Within PBE0@PBE, SnSrS₃ (Pnma, #62) is found to have a calculated smallest direct gap of 2.452 eV. Within DFT-LDA, a free-standing 2D crystal of 3R-MoSe₂ (R3m, #160) (2L) is found to have a cleavage energy of 0.21 J/m2. Within r²SCAN+rVV10, a free-standing 2D crystal of CeTe₃ (Cmcm, #63) (1L nanosheet) is found to have a largest spin moment on one atom of 0.896 μB. CdLi₄P₂(112̄0) (R3̄m, #166) (6.6 Å thick layer) was studied in PBE+D3(BJ), where its ionization energy equals 4.20 eV.